DFT-HSE06 gives substitutional N on the O site in amorphous In-Zn-O (In:Zn = 2:1) (in place of an O atom that had three In nearest neighbors at 2.05, 2.11 and 2.13 Å) (remark: a learned potential made the glass; not checked against measurements, and a related check on crystals missed; a single hole may be bound too weakly; one site in one model) a U_eff of 0.32 eV.